Calculated properties

Within DFT (LDA), MoP in P-6m2 is found to have a lowest zone-centre optic mode frequency (negative when imaginary) of 417.0 cm-1. MgHfZnGa intermetallic in Pmmm, no. 47 (+1.5% biaxial strain in the (010) plane) was studied in MACE-MPA-0 (machine-learned potential), where its lowest zone-centre optic mode frequency (negative when imaginary) equals 103.5 cm-1.